First-principles data

CdHgZn3S5 (R3m), -1.5% biaxial strain in the (11-20) plane by DFT-PBEsol → theoretical minimum direct energy gap 0.697 eV
SnSi7C8 (P3m1), +2.4% biaxial strain in the (0001) plane by GFN1-xTB (tight binding) → theoretical minimum direct energy gap 2.861 eV
LiAuCu (Imma) by DFT-PBEsol → volume per atom 15.7 Å^3/atom
Cd4HgTe5 (Imm2), under uniaxial strain of +1% in the [100] direction by DFT-r2SCAN → volume per atom 35.4 Å^3/atom
CuPt-ordered Ga2PAs, +1% biaxial strain parallel to (0001) by DFT-PBEsol → strain energy 2.141 meV/atom, mean in-plane stress σ_∥ (positive = tensile) 1.711 GPa
CuS2 (Pa-3), -3% uniaxial strain along [111], other dimensions held by DFT-r2SCAN (remark: doubtful) → strain energy 7.707 meV/atom
Na2Mn3SbO8 (P31c) by DFT-r2SCAN → net magnetization 0.86 Bohr magnetons per atom
Hf2TiO6 (Immm), constrained to the Hf2ZrO6 lattice by DFT-PBEsol (remark: without LO-TO splitting) → maximum zone-center phonon frequency (no LO-TO splitting) 630 1/cm
In5P3As2 (R3m), 6 GPa by DFT-PBEsol → relative volume change -7.687 %
CSi11 (Cm) by PET-OMat-S (machine-learned potential) → formation energy from the elements 0.10 eV/atom
VNbO4 (I-4m2), -1% biaxial strain in the (001) plane by DFT-PBE → theoretical E_g 0.00 eV
Bi3AlO6 (Imm2) by r2SCAN+D3(BJ)-ATM → average electron effective mass 0.77 m0
Zr2VWTe8, sheet by DFT-HSE06 (remark: not the ground state; doubtful) → max. atomic spin moment m_s 1.841 μ_B
Mo2SeTe3 (P3m1), biaxially strained by -2.25% in the (0001) plane, cell otherwise fixed by PBE+D3(BJ) → mean in-plane stress σ_∥ (positive = tensile) -4.468 GPa
TaAl (Pm-3m) by DFT-r2SCAN → electronic density of states near the Fermi level (within about 0.2 eV) 0.905 states/eV per atom, Fermi-surface average of v_F 4.653 10⁵ m/s, energy per atom referenced to the CuPt-type structure 153.6 meV/atom
CoNiCu2 (P3m1) by PET-OMat-S (machine-learned potential) → formation energy from the elements 0.03 eV/atom
L11 NiCu by DFT-PBEsol → formation energy from the elements 0.01 eV/atom
Sr2TiZrO6 (P4/mmm) by SevenNet-l3i5 (machine-learned potential) → volume per atom 13.5 Å^3/atom
ReSSe (R3m) by DFT-PBE (remark: doubtful: it includes the strain energy of another functional's geometry) → formation energy from the elements -0.17 eV/atom
Pb2HfZrO6 (P4/mmm) by DFT-r2SCAN → volume per atom 14.3 Å^3/atom
InAlS3 (R32) by DFT-PBEsol → volume per atom 19.5 Å^3/atom
TlI-type stannous sulfide, under uniaxial strain of +1.2% in the [001] direction by rev-vdW-DF2 → unit cell dimension a 4.063 Å, cell length b 11.50 Å, c-axis length 4.151 Å, volumetric mass density 5.165 g cm⁻³, average nearest-neighbor distance ⟨d_NN⟩ 2.601 Å, smallest first-neighbour distance of sulfur 2.601 Å [experiment: unstrained SnS (herzenbergite, Pnma): density 5.2 g/cm³ (from X-ray cell)]
Eu2CdZn (P4/mmm) by DFT-r2SCAN → net magnetization 3.53 Bohr magnetons per atom
Mg2Cd2I5Cl3, sheet by DFT (LDA) → theoretical E_g 2.13 eV